Computed values

Q: What does DFT (PBE) give for cubic AlP?
A: The volume is 20.9 Å³ per atom.

Task: estimate the DFT (PBEsol) result for double perovskite Sr2AlTaO6 in Fm-3m.
Answer: E_form -3.20 eV per atom